At the LDA level, a (100) slab of CNO$_2$Sc$_4$ [I4/mmm, No. 139] (film 11.2 angstroms in thickness) (remark: doubtful: it includes the strain energy of another functional's geometry) shows a surface energy γ of 1.40 J/m².

According to LDA, the (001) surface of Ru3Rh2CoAl6 [Immm] (18.8 Å film) (remark: doubtful: it includes the strain energy of another functional's geometry) has a surface energy γ of 2.57 J/m².

According to SevenNet-l3i5 (machine-learned potential), the (010) surface of CuAlSTe [Cc] (7.9 Å film) has a surface energy γ of 0.33 J/m².

At the PBEsol level, a (11$\bar{2}$0) slab of C$_4$MoTi$_2$V [R3m, No. 160] (film 6.0 angstroms in thickness) shows a surface energy γ of 3.37 J/m².